Calculated properties

## methylated amorphous SiO2 with 2.8 Si-CH3/nm² and 1.4 OH/nm² (model of SiOCH), reaction OH* + aniline → NHPh* + H2O, lateral cell area 1.45 nm², under 10 Pa of gas
transition-state theory on r²SCAN+rVV10 results
remark: this method missed its lab check on sticking probabilities; one patch of a glass that a learned potential made; the slab may have a lower form; with estimated vibrations
Arrhenius activation energy of the reaction from the adsorbed state (250 °C): 1.66 eV
log10 of the prefactor of the reaction from the adsorbed state in s⁻¹ (250 °C): 11.8
log10 of the rate constant of the reaction from the adsorbed state in s⁻¹ (250 °C): -4.2
log10 of the reverse rate constant in s⁻¹ (250 °C): 3.2
log10 of the reaction probability per collision (250 °C): -13.9

## OH/NH-covered β-Si3N4(0001), with 6.0 OH nm⁻² and 6.0 NH nm⁻², reaction O-H* + Mo(cht)(CO)3 → O-Mo(CO)3(cht·H)* (Mo(cht)(CO)3 = tricarbonyl(cycloheptatriene)molybdenum), lateral cell area 1.50 nm², under 10 Pa of gas
transition-state theory on optB88-vdW//r²SCAN+rVV10 results
remark: r2SCAN+rVV10 missed its lab check on sticking probabilities; the slab has a lower form; with estimated vibrations
Arrhenius activation energy of the reaction from the adsorbed state (250 °C): 1.15 eV
log10 of the rate constant of the reaction from the adsorbed state in s⁻¹ (250 °C): 0.5
log10 of the reverse rate constant in s⁻¹ (250 °C): 3.3
log10 of the forward rate per site in s⁻¹, ignoring the reverse reaction (250 °C): -5.8